Simulation summary

As₂Se₃ [C2/m], Clᵢ defect by r²SCAN+rVV10 => nearest-neighbour Cl–Se distance, charge state +1 2.33 Å, nearest-neighbour Cl–Se distance, charge state -1 2.75 Å